DFT results

glassy InGaZnO$_4$, O atom (bonded to 1 Ga and 2 Zn; 3.73 Å from the defect) at interstitial H (charge +1; as a hydroxyl; nearest metals Ga at 2.4 Å, Zn at 2.6 Å, Ga at 2.6 Å, Ga at 3.1 Å and Zn at 3.1 Å); LAK on r2SCAN geometries (remark: such values missed their lab check; a learned potential made the glass); quadrupole coupling C_Q of ¹⁷O: 4.25 MHz
Ca/Ti co-substituted wurtzite AlN with cation-site fractions of 8.33% Ca and 8.33% Ti, zero stress, one Al$_{40}$Ca$_4$Ti$_4$N$_{48}$ special quasirandom structure (SQS); r2SCAN (remark: the same calculation in r2SCAN+rVV10 missed its lab check); electromechanical coupling kt²: 8.1 %
a free-standing (101) film of 5 cation layers cut from tetragonal (P42/nmc) Hf0.5Zr0.5O2, indexed on a 3.6 × 3.6 × 5.2 Å cell, Hf and Zr in alternate planes, at +1.5% biaxial strain, bare; r2SCAN+rVV10 (remark: not checked against measurements; it may have no barrier to the lower form; only metastable); spacing between cation layers 1 and 2 (counted from the polarization's positive face): 2.863 Å; spacing between cation layers 2 and 3 (counted from the polarization's positive face): 2.889 Å; spacing between cation layers 3 and 4 (counted from the polarization's positive face): 2.894 Å; spacing between cation layers 4 and 5 (counted from the polarization's positive face): 2.864 Å
m-HfO$_2$, Ta$_\text{Hf}$ defect, charge 0, spin 1/2, about C1 symmetry, nucleus: Hf with 7 O at 2.04 to 2.26 Å, 3.29 Å from the atom with the most spin; DD-PBE0 on HSE06 geometries; net spin on the atom (in its Voronoi cell): 0.001 electrons
addition MoO$_2$Cl$_2$(g) + HCHO(g) → Mo(HCOO)(OH)Cl$_2$(g); r2SCAN-D4//ωB97X-D3(BJ) (remark: not checked against measurements); reaction enthalpy at 298 K: -17.2 kJ/mol
vacancy-compensated Sm-doped Pca2₁ Hf$_{0.5}$Zr$_{0.5}$O$_2$, Sm on 12.5% of cation sites and vacancies on 3.12% of O sites, zero stress, single Hf$_{14}$Zr$_{14}$Sm$_4$O$_{62}$ SQS, single domain, axis 1 ∥ long axis, axis 3 ∥ P (fluorite reference); PBEsol (remark: not checked against measurements; the polar phase is strongly distorted); piezoelectric constant e31: 0.31 C/m²; piezoelectric constant e32: -0.42 C/m²; piezoelectric constant e15: 0.28 C/m²; piezoelectric constant e24: 0.89 C/m²
a-In–Ga–Zn–O with cation ratio In:Ga:Zn = 1:3:6, O atom (bonded to 2 Ga and 1 Zn at 1.82 to 2.02 Å), non-defective cell, melt-quench realization 1; r2SCAN (remark: such values missed their lab check; a learned potential made the glass); quadrupole coupling C_Q of ¹⁷O: 4.89 MHz; field-gradient asymmetry η: 0.67
bare (0001)-oriented ruthenium surface, surface Ru atom (bonded to 9 Ru, and to C and O of the adsorbate; 0.1 Å above the adsorbate-free surface's top heavy atom) beside intact adsorbed acetone, surface coverage 0.99 nm⁻²; r2SCAN ΔSCF on r2SCAN+rVV10 geometries; core-level Ru 3d5/2 binding energy (from the Fermi level, calibrated to one measured line): 279.87 eV; core-level Ru 3d5/2 binding-energy shift (relative to the substrate's own line): -0.13 eV; initial-state part of the Ru 3d5/2 shift (relative to the substrate's own line): -0.10 eV; final-state (screening) part of the Ru 3d5/2 shift (relative to the substrate's own line): -0.03 eV
single He atom on a freestanding 1H-MoS$_2$ monolayer with one S vacancy in the top surface, at the penetration transition state; r2SCAN+rVV10; height above the sheet's mid-plane: -0.78 Å; lateral distance from the defect's centre: 1.72 Å; Bader charge of He: -0.10 e; shortest distance from the guest He to the sheet's Mo: 1.77 Å; widening of the opening (mean in-plane move of the nearest atoms away from the guest): 0.13 Å; largest displacement of an atom of the sheet: 0.31 Å
aqueous conversion of [Ru(C6H5O7)(H2O)3] (octahedral, doublet, ligand bound by 1 alcohol O and 2 carboxyl O, protonated at carboxyl O) to [Ru(C6H6O7)(OH)(H2O)3] (octahedral, doublet, ligand bound by 1 alcohol O and 1 carboxyl O, protonated at carboxyl O ×2), balanced by liquid water; ligand, in any protonation state: citrate; ωB97M-V/SMD//B3LYP-D4 with no outer waters (remark: not checked against measurements); standard Gibbs energy change at 25 °C: 29.8 kJ/mol
perovskite-type KNbO$_3$, equilibrium R3m lattice, pseudocubic axes a, b, c from shortest to longest; LDA (remark: the same calculation in PBEsol on the r2SCAN+rVV10 structure missed its lab check; one mode may be slightly unstable); optical permittivity along a: 5.86; optical permittivity along b: 5.86; optical permittivity along c: 5.82
bare TiN(100) surface, C atom (bonded to 3 C) of intact adsorbed Pt(MeCp)Me3, surface coverage 0.86 nm⁻²; PBEsol ΔSCF on r2SCAN+rVV10 geometries (remark: its lab check passed, but had no case like this; partly dissociated, with a bond stretched by over 18%); core-level C 1s binding energy (from the Fermi level, calibrated to one measured line): 284.83 eV
Ir [Fm-3m], interstitial Cl, under 1 bar of Cl2, if no compound forms; r2SCAN+rVV10 on rescaled r2SCAN geometries (remark: not checked against measurements; the small cell strains the interstitial, raising its energy); log10 of the solubility in Cl atoms per host atom (100 °C): -116.9; log10 of the solubility in Cl atoms per host atom (400 °C): -67.0; log10 of the solubility in Cl atoms per host atom (800 °C): -43.9
the reaction CH3CH2OH* → CH2CH2OH* + H* on Mo(110) precovered with 10.7 F per nm², 1.12 nm² cell; harmonic transition-state theory on r2SCAN+rVV10//rev-vdW-DF2 (remark: the same calculation in rev-vdW-DF2 missed its lab check on clean surfaces' barriers; the layer has a lower arrangement that the search missed; the layer rearranges into a higher form than its reference, and a lower one may exist; any barrier to entering the layer is left out); log10 of the reaction probability per collision from the gas (300 °C, if the layer doesn't block it): -0.9
ordered Ga$_{0.125}$Al$_{0.875}$N [Cm], Zn$_\text{i}$ defect, alloy with ordered site occupancies; HSE06 (remark: a charge may not be stable; a lower state may be missing; the host's gap may be too narrow; this method missed its lab check); transition level above valence band (0/-2): 5.09 eV; transition level below conduction band (0/-2): 0.14 eV
gas-phase ion-pair formation e⁻ + CH3CO → CH2=C=O⁺ + H⁻ + e⁻, parent molecule: acetyl radical; B2GP-PLYP-D3(BJ)//ωB97X-D3(BJ) (remark: not checked against measurements); thermochemical threshold energy at 0 K: 10.75 eV
the reaction MoH* + H* → Mo* + H2* on Si-terminated tetragonal MoSi2(112); harmonic transition-state theory on rev-vdW-DF2 (remark: this method missed its lab check on barriers; probably too high; only an estimate, as no saddle converged); log10 of the forward rate constant in s⁻¹ (200 °C, per site at unit coverages): 5.9; log10 of the forward rate constant in s⁻¹ (300 °C, per site at unit coverages): 7.7; log10 of the forward rate constant in s⁻¹ (400 °C, per site at unit coverages): 9.0; log10 of the backward rate constant in s⁻¹ (300 °C, per site at unit coverages): 12.0
gas-phase dissociation AlBr3(thf)⁻ (in loosely held pieces) → AlBr2(thf) + Br⁻, thf: tetrahydrofuran; ωB97M-V//ωB97X-D3(BJ) (remark: not checked against measurements); dissociation energy at 0 K: 1.54 eV
gas-phase silylation Co(tmeda)Cl2 + Si2H6 → Co(tmeda)(SiH3)Cl + SiH3Cl, tmeda: tetramethylethylenediamine; r2SCAN-D4//ωB97X-D3(BJ) (remark: not checked against measurements); activation enthalpy at 298 K (from separated reactants, quartet path): 104.7 kJ/mol
dehydrated amorphous SiO$_2$ with 1.4 free OH groups per nm² and strained, exposed Si atoms, reaction [C6H6N]* + Ru(tmm)(CO)3 → [C6H6N]Ru(tmm)(CO)2* + CO (Ru(tmm)(CO)3 = tricarbonyl(trimethylenemethane)ruthenium) at a full inhibitor layer of aniline (bound by aniline → C6H6N* + H*; 1.4 per nm²), less one molecule per cell,, 1.45 nm² supercell; ωB97M-V//r2SCAN+rVV10 (remark: not checked against measurements; one patch of a glass that a learned potential made; the slab has a lower form); reaction energy (from the separated reactants to the adsorbed products): 0.87 eV
otherwise hydrogen-terminated 4H-SiC(000$\bar{1}$) surface with steps one bilayer high, reaction CH3* + H* → CH4(g) (recombinative desorption) at an atom of a step's edge and a top atom bonded to it (Si-CH3 and C-H), 2.62 nm² surface cell; RPBE//r2SCAN+rVV10 (remark: not checked against measurements); reaction energy (to the separated products): 1.85 eV; reaction energy (to the adsorbed products, before desorption): 1.95 eV; desorption energy of the gaseous product: -0.10 eV
transition state of the gas-phase reaction HfCpCl3 + Si(OH)(OSiH3)3 → HfCp(OH)Cl2 + SiCl(OSiH3)3, singlet path; second reactant: a molecular model of a lone silanol; surface modeled: silica; ωB97X-D3(BJ) (remark: another of the model's groups binds in the highest saddle, which may lie too low); Hf-Cl distance (breaking bond): 2.95 Å; Hf-Cl Mayer bond order (breaking bond): 0.31; Si-O distance (breaking bond): 1.82 Å; Si-O Mayer bond order (breaking bond): 0.83; Hf-O distance (forming bond): 2.13 Å; Hf-O Mayer bond order (forming bond): 0.54
tBuNH2 adsorbed on bare Si(100), with buckled dimers (p(2×2)), adsorbed without dissociation, 0.85/nm²; r2SCAN+rVV10; net Bader charge on the adsorbate: -0.03 e; vacuum level shift on adsorption: -1.15 eV
glassy Ga$_2$O$_3$, Ga atom (with a share of the trapped electrons; neighbours O at 1.91, 1.93 and 2.07 Å; nearest metal Ga at 2.58 Å; 1.48 Å from the defect) at an O vacancy (charge 0; the missing O was bonded to 3 Ga; nearest metals Ga at 1.5 Å, Ga at 1.7 Å, Ga at 2.2 Å, Ga at 3.3 Å and Ga at 3.5 Å); r2SCAN ΔSCF (remark: not checked against measurements; a learned potential made the glass); core-level Ga 2p binding-energy shift (relative to its element's mean in the defect-free film): -0.07 eV
BaTiO$_3$ (perovskite, 8 f.u.) with 1 Ga-for-Ti and 1 Nb-for-Ti substitutions, space group Cm, lowest-energy configuration sampled, fully relaxed at zero pressure; r2SCAN+rVV10 (remark: not checked against measurements); mean bond length of Ga: 2.043 Å; shortest bond of Ga: 2.031 Å; effective coordination number of Ga: 6; largest displacement of Ga from its ideal site: 0.05 Å; largest displacement of O from its ideal site: 0.06 Å
bare (111)-oriented copper surface, Cl atom (bonded to 3 Cu of the surface) of the adsorbed product of the step MoCl5 → MoCl4* + Cl*, surface coverage 1.14 nm⁻²; r2SCAN ΔSCF on r2SCAN+rVV10 geometries (remark: its lab check passed, but had no case like this; the product may have lower forms); core-level Cl 2p3/2 binding energy (from the Fermi level, calibrated to one measured line): 198.29 eV
an isolated pair of neutral C and Ta atoms, lowest electronic state found, spin-unrestricted; scalar-relativistic r2SCAN; expectation value of S² (0.5 Å apart): 0.75; expectation value of S² (0.6 Å apart): 3.76; expectation value of S² (0.7 Å apart): 3.76; expectation value of S² (0.8 Å apart): 3.76; expectation value of S² (0.9 Å apart): 3.75; expectation value of S² (1 Å apart): 3.75
P21/c HfO$_2$ with 6.25% of the cations replaced by Al and 6.25% by Nb, polar-phase (001) in-plane lattice, ε$_∥$ = -2%, this phase in its lowest-energy epitaxial orientation, single quasirandom Hf$_{28}$Al$_2$Nb$_2$O$_{64}$ supercell; LDA (remark: not checked against measurements); shortest edge of the pseudocubic cell: 4.842 Å; middle edge of the pseudocubic cell: 5.075 Å; longest edge of the pseudocubic cell: 5.268 Å
GaN(11$\bar{2}$0) surface without adsorbates, reaction Ga(CH3)3(g) → Ga(CH3)2* + CH3* (dissociative adsorption; Ga(CH3)2 goes to the N atom and CH3 to the Ga atom) at two bonded surface atoms (bare Ga and bare N), 1.14 nm² surface cell; HSE06-D3(BJ)//r2SCAN+rVV10 (remark: not checked against measurements); reaction energy (from the separated reactants to the product): -2.22 eV
SiH$_3$Cl* ⟶ SiH$_3$* + Cl* dissociation on the mixed Ru/Si-terminated (110) facet of RuSi (CsCl type); r2SCAN+rVV10//rev-vdW-DF2 (remark: the same calculation in rev-vdW-DF2 missed its lab check; the saddle has no imaginary mode on a rigid slab; it probably has a faster way to split); activation barrier from the adsorbed reactant: 0.87 eV; energy of the transition state relative to the gas-phase reactant: -1.03 eV
N dangling bond (backed by three Ga) with O in place of the N near the interface of SiO2 on the polar faces of GaN, 1.1 Å deep in GaN, interface 2, N-face (000$\bar{1}$) GaN/SiO$_2$; HISS (remark: one site in one model; not checked against measurements); passivation reaction energy (negative if exothermic) exchanging atoms with O2 molecules and N2 molecules (Fermi level at mid-gap of GaN): -4.46 eV
ZB GaAs, C$_\text{As}$–V$_\text{As}$, charge 0, atom: Ga with 1 C at 1.98 Å and 2 As at 2.46 Å, 2.0 Å from the defect; PBEsol ΔSCF on r2SCAN geometries (remark: such values missed their lab check, which had only other elements; one k-point can split like atoms by about 0.3 eV); core-level Ga 2p binding-energy shift (relative to the perfect crystal): 0.37 eV